{"formula": "Sc4TiN4", "sg": "I4/m", "xc": "PBEsol+DMFT", "maximum PM-phase persistent d-shell moment [μB]": 0.158, "largest instantaneous d-shell moment m_inst [μB]": 1.443, "quasi-particle mass in units of the bare band mass": 1.103}
{"formula": "(010)-oriented TiCo2NiSi2 surface", "sg": "P21/m", "case": "3.6 Å thick film", "xc": "DFT-PBEsol", "vacuum work function [eV]": 4.7}
{"formula": "ScSiTe3", "sg": "P-31m", "case": "2D sheet, 1-layer slab", "xc": "rev-vdW-DF2", "ΔH_f [eV atom⁻¹]": -0.6}
{"formula": "(11-20)-oriented Ba4Rh2AuZn surface", "sg": "P-6m2", "case": "11.3 Å thick film", "xc": "DFT (LDA)", "vacuum work function [eV]": 1.8}
{"formula": "LaAuZn2Ge", "sg": "I4mm", "xc": "DFT-PBEsol", "mean atomic volume [Å^3/atom]": 20}
{"formula": "UOs2Si2", "sg": "Fmmm", "case": "Bi_Si, site fraction 1/16", "xc": "OFR2", "remark": "doubtful: it includes the strain energy of another functional's geometry", "energy of substitution [eV]": 3.6}
{"formula": "Fe2Co", "sg": "Fmmm", "xc": "PET-OMat-S (machine-learned potential)", "mean atomic volume [Å^3/atom]": 11}
{"formula": "(110)-oriented Ta3In surface", "sg": "P4/mmm", "case": "12.1 Å thick film", "xc": "DFT-HSE06", "vacuum work function [eV]": 4.8}